Compound & Space group & Case & Theory & Result \\
\hline
LiMg$_3$IrPtGa$_2$ & P3m1 & (0001) facet & RPBE & RPBE adsorption energy of H -0.48 eV; ΔE$_{ads}$(CH$_3$) at the RPBE level 0.90 eV; RPBE adsorption energy difference ΔE_H − ΔE_CH$_3$ -1.38 eV \\
Fe$_4$AlSi$_3$ & Im$\bar{3}$m & - & r²SCAN & formation energy -0.29 eV per atom \\
Ba$_5$Sn$_4$O$_{13}$ & P4/mmm & - & r²SCAN & bulk modulus B 139 GPa \\
Ba$_{16}$Y$_7$AuMo$_8$O$_{48}$ & C2/m & - & r²SCAN+U & formation energy -2.98 eV per atom \\
Ca$_7$CuW$_8$O$_{32}$ & P$\bar{4}$ & - & r²SCAN+U+rVV10 & formation energy -2.65 eV per atom \\
KFe$_{12}$As$_6$ & P$\bar{3}$1m & - & r²SCAN & calculated bandgap 0.00 eV \\
Pd$_3$Pb$_3$Bi$_4$ & R$\bar{3}$ & (2$\bar{1}$$\bar{1}$3) facet & r²SCAN+rVV10 & specific surface energy 0.68 J/m2 \\
NiPd$_3$AuCdAl$_3$ & Amm2 & - & r²SCAN & theoretical density 9.66 g/cm^3; formation energy with respect to competing phases 9 meV per atom; atomization energy per atom 4.26 eV per atom; N(E$_F$) 0.35 per eV per atom \\
CaAl2C2 & P-3m1 & - & r²SCAN & theoretical density 3.02 g/cm^3; formation energy with respect to competing phases -87 meV per atom; atomization energy per atom 5.26 eV per atom \\
Y$_6$Al$_3$O & Cmc2$_1$ & (001) facet & r²SCAN & fluorine adsorption energy calculated with the r²SCAN functional -3.59 eV \\
ordered Cs$_{0.125}$K$_{0.875}$Si & Pa$\bar{3}$ & - & HSE06, on the structure from r²SCAN+rVV10 & ε$_∞$ (HSE06) 5.23 \\
Pb2AcBr2F5 & P4/nmm & - & r²SCAN+rVV10 & magnetization M 0.00 μ_B/atom \\